First-principles data

| Crystal | Space group | Theory | Result |
|---|---|---|---|
| SmPtAs | #194 | r2SCAN meta-GGA | density 11.09 g/cm³; decomposition energy ΔE$_{d}$ (compound minus competing phases) -67 meV atom⁻¹; DOS(E$_{F}$) 0.26 per eV per atom |
| Rh$_{2}$CrSn | #139 | r2SCAN meta-GGA | volume per atom 15.1 Å3/atom |
| BeGa$_{2}$SiN$_{4}$ (1 1 0) surface | #121 | r2SCAN meta-GGA | γ$_{surf}$ 2.27 J/m2 |
| PdSnSe$_{2}$ (0 1 0) surface | #31 | RPBE | γ$_{surf}$ 0.14 J/m2 |